## Hf0.5Zr0.5O2 (polar orthorhombic, Pca2_1) co-doped with La on 6.25% and Si on 3.12% of cation sites, with charge-compensating vacancies on 1.56% of the O sublattice, 0 GPa, Zr15Hf14La2SiO63 quasirandom supercell, single configuration
r2SCAN+rVV10 results
average low-frequency dielectric constant at constant strain: 24.0
clamped static relative permittivity along a (long axis): 20.8
b-axis static k value at fixed strain: 25.8
static dielectric constant along the polar c axis at fixed strain: 25.6

## charge-compensated Y-doped tetragonal Hf0.5Zr0.5O2 (P42/nmc) with Y on 6.25% of cation sites and vacancies on 1.56% of O sites, lattice-matched to the polar phase's (001) plane under -3% biaxial strain, own minimum-energy orientation, cation disorder from a single Hf15Zr15Y2O63 SQS
r2SCAN+rVV10 results
remark: this method missed its lab check
average low-frequency dielectric constant at constant strain: 37.8
static relative permittivity perpendicular to the film (constant strain, fourfold axis normal to the film): 19.3
smallest principal static relative permittivity, strain-clamped: 19.3
middle principal static relative permittivity at fixed strain: 42.5
largest principal static εr at constant strain: 51.8

## O-deficient, Gd-doped monoclinic Hf0.25Zr0.75O2 (P21/c), 12.5% of cation sites holding Gd and 3.12% of O sites empty for charge neutrality, 0 GPa, Zr21Hf7Gd4O62 quasirandom supercell, single configuration
GGA-PBEsol results
average low-frequency dielectric constant at constant strain: 19.9
smallest principal static relative permittivity, strain-clamped: 17.1
middle principal static relative permittivity at fixed strain: 20.4
largest principal static εr at constant strain: 22.2

## monoclinic (P21/c) HfO2 with Al on 12.5% of the cation sites, Ti on 6.25% of the cation sites and compensating vacancies on 3.12% of the O sites, stress-free, one quasi-random Hf26Al4Ti2O62 cell
r2SCAN+rVV10 results
average low-frequency dielectric constant at constant strain: 17.5
smallest principal static relative permittivity, strain-clamped: 15.1
middle principal static relative permittivity at fixed strain: 17.9
largest principal static εr at constant strain: 19.7

## tetragonal polymorph of ZrO2 (P42/nmc) with 12.5% of its cations replaced by La, one cation plane normal to the polar phase's b axis being filled before the adjacent one is started, and 3.12% of its O sites left vacant to balance the charge, no external stress, supercell composition Zr28La4O62
HSE results
remark: the same calculation in r2SCAN+rVV10 missed its lab check; the tetragonal cell is distorted, and is tetragonal only on average
average low-frequency dielectric constant at constant strain: 28.2
smallest principal static relative permittivity, strain-clamped: 23.9
middle principal static relative permittivity at fixed strain: 29.1
largest principal static εr at constant strain: 31.5

## charge-compensated Ni-doped tetragonal HfO2 (P42/nmc) with Ni on 3.12% of cation sites and vacancies on 1.56% of O sites, 0 GPa, Hf31NiO63 quasirandom supercell, single configuration
r²SCAN results
remark: the same calculation in r2SCAN+rVV10 missed its lab check; the tetragonal cell is distorted, and is tetragonal only on average; the cell is held, and may deform if free; functionals disagree widely
average low-frequency dielectric constant at constant strain: 37.9
smallest principal static relative permittivity, strain-clamped: 19.4
middle principal static relative permittivity at fixed strain: 36.9
largest principal static εr at constant strain: 57.4

## polar Pca2₁ phase of Hf0.5Zr0.5O2 with 6.25 cat.% Ga and compensating vacancies on 1.56% of O sites, (001) film, biaxial strain ε = -1%, one quasi-random cation arrangement in a Hf15Zr15Ga2O63 cell
GGA-PBEsol results
remark: not checked against measurements
average low-frequency dielectric constant at constant strain: 25.0
static relative permittivity εr along the film normal at constant strain: 28.8
mean electronic dielectric constant: 5.27
clamped static relative permittivity along a (long axis): 20.9
b-axis static k value at fixed strain: 25.5
static dielectric constant along the polar c axis at fixed strain: 28.8

## tetragonal (P42/nmc) ZrO2 with uncompensated O vacancies on 6.25% of the O sites, no external stress, supercell composition Zr32O60
LDA results
remark: the same calculation in r2SCAN+rVV10 missed its lab check; the gap is narrow, which makes responses unsure
average low-frequency dielectric constant at constant strain: 39.9
smallest principal static relative permittivity, strain-clamped: 21.2
middle principal static relative permittivity at fixed strain: 49.0
largest principal static εr at constant strain: 49.5

## tetragonal (P42/nmc) HfO2 with Sc on 3.12% of the cation sites and Nb on 3.12% of the cation sites, stress-free, one quasi-random Hf30ScNbO64 cell
r2SCAN+rVV10 results
remark: this method missed its lab check; functionals disagree widely
average low-frequency dielectric constant at constant strain: 79.1
smallest principal static relative permittivity, strain-clamped: 17.3
middle principal static relative permittivity at fixed strain: 109.2
largest principal static εr at constant strain: 110.7

## Sr2TiO4 in the Ruddlesden-Popper structure with 2 substitutional Zr on the Ti sublattice per 4-formula-unit cell, lowest arrangement found, stress-free, space group P21/c, the ideal Ruddlesden-Popper cell's axes a ≤ b, single domain at 0 K and fixed strain
LDA results
remark: the same calculation in r2SCAN+rVV10 missed its lab check
avg. static dielectric constant κ: 29.9
εa(0): 36.1
b-axis static dielectric constant: 36.1
static dielectric tensor component εcc: 17.4

## Pca2₁ Hf0.5Zr0.5O2 with 6.25% Ce on the cation sites, (001) film, biaxial strain ε = +3%, one quasi-random cation arrangement in a Hf15Zr15Ce2O64 cell
r²SCAN results
remark: not checked against measurements
average low-frequency dielectric constant at constant strain: 30.4
static relative permittivity εr along the film normal at constant strain: 32.0
mean electronic dielectric constant: 4.98
clamped static relative permittivity along a (long axis): 22.2
b-axis static k value at fixed strain: 37.0
static dielectric constant along the polar c axis at fixed strain: 32.0

## (Y, Ta)-codoped t-Hf0.5Zr0.5O2 (P42/nmc) with dopants on 3.12% and 3.12% of cation sites, respectively, 0 GPa, Hf15Zr15YTaO64 quasirandom supercell, single configuration
GGA-PBEsol results
remark: the same calculation in r2SCAN+rVV10 missed its lab check; functionals disagree widely
average low-frequency dielectric constant at constant strain: 83.0
smallest principal static relative permittivity, strain-clamped: 19.5
middle principal static relative permittivity at fixed strain: 109.0
largest principal static εr at constant strain: 120.5

## charge-compensated Ba-doped tetragonal ZrO2 (P42/nmc) with Ba on 6.25% of cation sites and vacancies on 3.12% of O sites, lattice-matched to the polar phase's (111) plane under +2% biaxial strain, own minimum-energy orientation, cation disorder from a single Zr30Ba2O62 SQS
LDA results
remark: the same calculation in r2SCAN+rVV10 missed its lab check; the tetragonal cell is distorted, and is tetragonal only on average
average low-frequency dielectric constant at constant strain: 41.3
static permittivity normal to the film at fixed strain, with its fourfold axis at about 55° to the film's normal: 27.6
smallest principal static relative permittivity, strain-clamped: 25.8
middle principal static relative permittivity at fixed strain: 33.7
largest principal static εr at constant strain: 64.4

## anatase TiO2, (001) film strained 50% of the way to the lattice of LaNiO3, space group I41/amd, the ideal anatase cell's axes a ≤ b, single domain at 0 K and fixed strain
r2SCAN+rVV10 with PBEsol's Born charges and ε∞ results
remark: this method missed its lab check
avg. static dielectric constant κ: 51.6
static dielectric constant perpendicular to the film: 27.6
εa(0): 63.6
b-axis static dielectric constant: 63.6
static dielectric tensor component εcc: 27.6

## orthorhombic HfO2 (Pca21, No. 29) with 6.25% of its cations replaced by Al, one (001) cation plane being filled before the adjacent one is started, and 1.56% of its O sites left vacant to balance the charge, no external stress, supercell composition Hf30Al2O63
GGA-PBEsol results
average low-frequency dielectric constant at constant strain: 22.4
clamped static relative permittivity along a (long axis): 19.9
b-axis static k value at fixed strain: 24.3
static dielectric constant along the polar c axis at fixed strain: 23.1

## La,Sc-codoped m-HfO2 (P21/c), 3.12% La and 3.12% Sc per cation site, compensating V_O on 1.56% of O sites, 0 GPa, Hf30LaScO63 quasirandom supercell, single configuration
GGA-PBEsol results
average low-frequency dielectric constant at constant strain: 18.7
smallest principal static relative permittivity, strain-clamped: 15.7
middle principal static relative permittivity at fixed strain: 19.5
largest principal static εr at constant strain: 20.8

## Gd,Ge-codoped m-Hf0.5Zr0.5O2 (P21/c), 12.5% Gd and 6.25% Ge per cation site, compensating V_O on 3.12% of O sites, 0 GPa, Hf13Zr13Gd4Ge2O62 quasirandom supercell, single configuration
r²SCAN results
remark: the cell is held, and may deform if free
average low-frequency dielectric constant at constant strain: 18.7
smallest principal static relative permittivity, strain-clamped: 16.1
middle principal static relative permittivity at fixed strain: 19.3
largest principal static εr at constant strain: 20.8

## charge-compensated Sc-doped tetragonal HfO2 (P42/nmc) with Sc on 6.25% of cation sites and vacancies on 1.56% of O sites, lattice-matched to the polar phase's (111) plane under -2% biaxial strain, own minimum-energy orientation, cation disorder from a single Hf30Sc2O63 SQS
GGA-PBEsol results
remark: the same calculation in r2SCAN+rVV10 missed its lab check; the tetragonal cell is distorted, and is tetragonal only on average
average low-frequency dielectric constant at constant strain: 37.1
static permittivity normal to the film at fixed strain, with its fourfold axis at about 55° to the film's normal: 37.7
smallest principal static relative permittivity, strain-clamped: 19.2
middle principal static relative permittivity at fixed strain: 43.6
largest principal static εr at constant strain: 48.6

## Pca2₁ ZrO2 with 6.25% Ti on the cation sites, (111) film, biaxial strain ε = -3%, one quasi-random cation arrangement in a Zr30Ti2O64 cell
r2SCAN+rVV10 results
remark: not checked against measurements
average low-frequency dielectric constant at constant strain: 25.1
static relative permittivity εr along the film normal at constant strain: 27.2
mean electronic dielectric constant: 5.20
clamped static relative permittivity along a (long axis): 21.2
b-axis static k value at fixed strain: 25.7
static dielectric constant along the polar c axis at fixed strain: 28.4

## polar orthorhombic (Pca21) ZrO2 with La on 12.5% of the cation sites and compensating vacancies on 3.12% of the O sites, stress-free, one quasi-random Zr28La4O62 cell
HSE results
remark: the polar phase is strongly distorted
average low-frequency dielectric constant at constant strain: 29.7
clamped static relative permittivity along a (long axis): 23.5
b-axis static k value at fixed strain: 30.7
static dielectric constant along the polar c axis at fixed strain: 34.9

## polar orthorhombic (Pca21) Hf0.5Zr0.5O2 with Y on 12.5% of the cation sites, Ge on 6.25% of the cation sites and compensating vacancies on 3.12% of the O sites, stress-free, one quasi-random Hf13Zr13Y4Ge2O62 cell
HSE results
average low-frequency dielectric constant at constant strain: 24.3
clamped static relative permittivity along a (long axis): 19.9
b-axis static k value at fixed strain: 24.3
static dielectric constant along the polar c axis at fixed strain: 28.7

## polar Pca2₁ phase of ZrO2 with 6.25 cat.% Yb and compensating vacancies on 1.56% of O sites, 0 GPa, Zr30Yb2O63 quasirandom supercell, single configuration
r2SCAN+rVV10 results
average low-frequency dielectric constant at constant strain: 25.0
clamped static relative permittivity along a (long axis): 21.0
b-axis static k value at fixed strain: 26.1
static dielectric constant along the polar c axis at fixed strain: 27.8

## monoclinic (P21/c) HfO2 with Ta on 3.12% of the cation sites and N on 1.56% of the anion sites, stress-free, one quasi-random Hf31TaO63N cell
r²SCAN results
average low-frequency dielectric constant at constant strain: 18.0
smallest principal static relative permittivity, strain-clamped: 14.7
middle principal static relative permittivity at fixed strain: 18.9
largest principal static εr at constant strain: 20.4

## rutile TiO2 with 1 Mg for Ti and 1 O vacancy in 8 formula units, lowest arrangement found, (110) film at +2% biaxial strain, space group P1, the ideal rutile cell's axes a ≤ b, single domain at 0 K and fixed strain
GGA-PBEsol results
remark: the same calculation in r2SCAN+rVV10 missed its lab check; for one orientation of the dopants; the cell is polar, so this may be a frozen ferroelectric's response; undoped rutile TiO2 comes out much too soft
avg. static dielectric constant κ: 112
static dielectric constant perpendicular to the film: 50.3
εa(0): 51.3
b-axis static dielectric constant: 56.8
static dielectric tensor component εcc: 229